trigonal Eu4O3Cl2 (P-3m1, trigonal); GGA-PBE; maximum local magnetic moment 6.47 μB; magnetization 0.00 T; magnitude of the spin polarization at the Fermi level 0.0 %; E(lowest non-FM order) − E(FM) -3 meV per magnetic atom
monoclinic Ba2LaUO6 (P21/c, monoclinic); r²SCAN (remark: the magnetic order is undecided); maximum local magnetic moment 0.89 μB; magnetization 0.07 T; E(lowest non-FM order) − E(FM) 0.0 meV per magnetic atom
BaMnP (P4/nmm); r²SCAN; maximum local magnetic moment 3.66 μB; magnetization 0.00 T; magnitude of the spin polarization at the Fermi level 0.0 %; E(lowest non-FM order) − E(FM) -301 meV per magnetic atom
cubic LaNi4F12 (Im-3, cubic); r²SCAN; maximum local magnetic moment 1.79 μB; magnetization 0.00 T; magnitude of the spin polarization at the Fermi level 0.0 %; E(lowest non-FM order) − E(FM) -12 meV per magnetic atom